Simulation summary

* orthorhombic yttrium indium silicide Y6InSi2 [Immm]: r2SCAN formation enthalpy -0.6 eV/atom
* Heusler Fe2CrAl(331) surface: r2SCAN specific surface energy 2.4 J/m^2
* LiZnCl3 [C2/m]: HSE06 calculated direct gap Eg^dir 6.09 eV
* orthorhombic scandium telluride Sc5Te2(001) surface [Cmcm]: PBEsol specific surface energy 1.0 J/m^2
* tetragonal erbium manganese germanide ErMn2Ge2(103) surface [I4/mmm]: r2SCAN+rVV10 specific surface energy 1.2 J/m^2
* tetragonal ErSF [P4/nmm]: r2SCAN (remark: 4f levels left out) calculated band gap 1.8 eV
* hexagonal intermetallic NdPt3Cu2 [P6/mmm]: r2SCAN ρ 13.89 g/cm3, decomposition energy (negative if stable) -18 meV/atom, DOS at the Fermi level 0.46 per eV per atom
* orthorhombic thulium zinc nitride Tm3ZnN [Pnma], neutral nitrogen monovacancy (V_N): r2SCAN (remark: 4f moments left out) change in total supercell magnetisation on introducing a vacancy 0.00 μB
* tetragonal cesium thallium iodide Cs3Tl2I7 [I4/mmm]: r2SCAN equilibrium crystal shape (ECS) elongation 1, equilibrium crystal shape (ECS) flatness 1.19, equilibrium morphology sphericity 0.92, {001} Wulff area fraction 26.7 %
* rhombohedral calcium hafnium oxide Ca2Hf7O16 [R-3], interstitial fluorine atom (F_i): r2SCAN partial atomic volume of a single added F atom 4.0 Å³, M_tot(host cell + one F atom) − M_tot(host cell) 1 μB
* MoOsBe4 [F-43m]: r2SCAN shear elastic modulus 167 GPa, tensile modulus 405 GPa
* monoclinic calcium platinum silicide CaPt3Si2(100) surface [C2/m]: r2SCAN specific surface energy 1.1 J/m^2
* orthorhombic yttrium indium nitride YInN2 [Pna21]: HSE06 calculated direct gap Eg^dir 2.78 eV, ρ 5.80 g/cm3, decomposition energy (negative if stable) 152 meV/atom
* tetragonal ordered In0.2Al0.8Sb [I-4]: r2SCAN shear elastic modulus 30 GPa, tensile modulus 76 GPa
* LaSb2 [Cmce], (100) surface: r2SCAN+rVV10 vacuum work function 4.0 eV
* monoclinic intermetallic SrCu2Sn2(100) surface [C2/m]: r2SCAN+rVV10 vacuum work function 2.0 eV